{"compound": "SnSc6As2Se3", "space_group": "C2/m", "method": "r2SCAN", "interband imaginary permittivity ε″ at 3 eV": 8.7, "interband imaginary permittivity ε″ at 5 eV": 8.7}
{"compound": "WVTa2", "space_group": "Fm-3m", "method": "r2SCAN", "NN Ta–V separation [angstrom]": 2.78, "NN Ta–W separation [angstrom]": 2.78}
{"compound": "In2PdLa5", "space_group": "Pbam", "method": "r2SCAN", "absorption cross section per unit volume of a small sphere in water from 400 to 700 nm [μm²/μm³]": 22, "absorption cross section per unit volume of a small sphere in water from 700 to 1350 nm [μm²/μm³]": 5.5}
{"compound": "C6H8N2", "space_group": "P21/c", "method": "r2SCAN+rVV10 shifted to the HSE06 gap", "refractive index n along [010] at λ = 589 nm": 1.71, "n (λ = 589 nm, E at 6° to a)": 1.72, "principal refractive index at 589 nm (axis nearly normal to the ab plane)": 1.84}
{"compound": "CrEu6Si2S14", "space_group": "P3", "method": "r2SCAN", "mean Bader effective charge Q_B of Eu [e]": 1.76, "mean Bader effective charge Q_B of Cr [e]": 1.39, "mean Bader effective charge Q_B of Si [e]": 2.73, "mean Bader effective charge Q_B of S [e]": -1.24}
{"compound": "NbV2Ru", "space_group": "Fm-3m", "method": "r2SCAN", "B_0 [GPa]": 230}
{"compound": "NH4WCl6", "space_group": "C2/c", "method": "r2SCAN+U+rVV10", "modulus of the W atomic spin moment with SO coupling [Bohr magnetons]": 0.62}
{"compound": "VPuF6", "space_group": "P-1", "method": "r2SCAN+U", "volume [Å³ per atom]": 14}
{"compound": "AlRhSc4", "space_group": "F-43m", "method": "r2SCAN", "B_0 [GPa]": 82}
{"compound": "ZnRh6Mg5", "space_group": "Immm", "method": "r2SCAN", "elastic stiffness C11 [GPa]": 236, "elastic stiffness C12 [GPa]": 102, "elastic stiffness C13 [GPa]": 69.5, "elastic stiffness C22 [GPa]": 204, "elastic stiffness C23 [GPa]": 103, "elastic stiffness C33 [GPa]": 236}
{"compound": "Sn3Y5Ge", "space_group": "P63/mcm", "method": "r2SCAN", "average QTAIM atomic volume of Y [Å³]": 17.8, "average QTAIM atomic volume of Sn [Å³]": 41.2, "average QTAIM atomic volume of Ge [Å³]": 28.2}
{"compound": "Sc3Ge5", "space_group": "Fdd2", "method": "r2SCAN", "average interband contribution to Im(ε) in the 800–2500 nm range": 42}
{"compound": "AgRhF6", "space_group": "P21/c", "method": "r2SCAN", "principal EFG component V_zz at the Ag site [×10²¹ V/m²]": -14.1, "asymmetry parameter of the electric field gradient at Ag": 0.25, "principal EFG component V_zz at the Rh site [×10²¹ V/m²]": -16.2, "asymmetry parameter of the electric field gradient at Rh": 0.39}
{"compound": "KRaYB2O6", "space_group": "R3m", "method": "r2SCAN", "NN B–O separation [angstrom]": 1.38, "NN Y–O separation [angstrom]": 2.25, "NN K–O separation [angstrom]": 2.80, "NN Ra–O separation [angstrom]": 2.89}
{"compound": "ZrCu9In2", "space_group": "R-3m", "method": "r2SCAN", "average QTAIM atomic volume of Zr [Å³]": 14.9, "average QTAIM atomic volume of Cu [Å³]": 13.0, "average QTAIM atomic volume of In [Å³]": 18.1}
{"compound": "Pd2BaAs2", "space_group": "P4/mmm", "method": "r2SCAN", "absorption cross section per unit volume of a small sphere in water from 400 to 700 nm [μm²/μm³]": 22, "absorption cross section per unit volume of a small sphere in water from 700 to 1350 nm [μm²/μm³]": 12}